At the r2SCAN+rVV10 level, the (001) surface of TiNi4P2 (P42/mnm) (7.0 Å film) shows a work function φ of 4.8 eV.
According to r²SCAN, the lead tin sulfide Pb3SnS4 (R-3m) has an average volume per atom of 26 A^3/atom.
At the r2SCAN+D3(BJ) level, W4Te3S5 (Pm) shows a ΔEf of -0.6 eV atom⁻¹.
At the r²SCAN level, the scandium indium selenide ScInSe2 (R-3m) (remark: doubtful) shows a conduction-band effective mass of 0.74 m₀.
According to vdW-DF-cx, a (010)-oriented surface of scandium platinum silicide ScPt2Si (Cmcm) (thickness t = 4.9 Å) (remark: doubtful: it includes the strain energy of another functional's geometry) has a γ_surf of 2.3 J/m².
According to HSE06, a neutral Ir vacancy in WMoIrRh (Pmmm) (32-atom cell) has a near-Fermi-level density of states (DOS, window half-width ≈ 0.4 eV) of 0.477 states/eV per atom.
At the r²SCAN level, a (10-10)-oriented surface of palladium rhodium selenide PdRhSe3 (R-3) (thickness t = 5.5 Å) shows a work function φ of 5.4 eV.
According to PBEsol, the Hf-V-Sn compound HfV6Sn6 (P6/mmm) has a near-Fermi-level density of states (DOS, window half-width ≈ 0.4 eV) of 0.657 states/eV per atom, a Hill-averaged shear modulus GH of 90.37 GPa, an isotropic Young's modulus in the Voigt–Reuss–Hill (VRH) scheme of 223.1 GPa, an elastic tensor component C11 of 268.2 GPa, an elastic tensor component C12 of 87.79 GPa and an elastic tensor component C13 of 65.23 GPa.
At the r²SCAN level, a neutral Au interstitial in francium gold chloride Fr4AuCl3 (Cmmm) (32-site supercell, all Δμ = 0 relative to the elemental phases) shows a formation enthalpy of 1.4 eV.
According to r²SCAN, VGa2Al8 (P-1) has a near-Fermi-level density of states (DOS, window half-width ≈ 0.4 eV) of 0.397 states/eV per atom.
At the r2SCAN+SOC level, the hafnium nickel phosphide Hf4Ni3P8 (P-4m2) shows a near-Fermi-level density of states (DOS, window half-width ≈ 0.4 eV) of 0.388 states/eV per atom.
At the r²SCAN level, a neutral Co-on-Pt antisite in Co-Pt-Ni-Al compound CoPtNi2Al4 (I4/mmm) (32-atom supercell) shows a near-Fermi-level density of states (DOS, window half-width ≈ 0.4 eV) of 0.338 states/eV per atom, a spin polarisation near the Fermi level of -6.83 %, a total magnetic moment per cell of 7.527 μB and a largest atomic spin magnetic moment of 1.370 μB.
According to HSE06, the (110) surface of La2OSe2 (Cmc21) (8.0 Å film) has a VBM depth below vacuum of 5.5 eV.
At the EV93 level, a (11-20)-oriented surface of lanthanum rhodium arsenide La2RhAs2 (P6_3/mmc) (thickness t = 4.2 Å) shows a work function φ of 3.1 eV.
At the PBEsol level, the Ru-Rh compound RuRh3 (I4/mmm) shows a ΔEf of 0.0 eV atom⁻¹.
According to PBEsol, caesium manganese bromide (CsMnBr3) (P6_3/mmc) (remark: not the ground state) has a K0 of 15 GPa.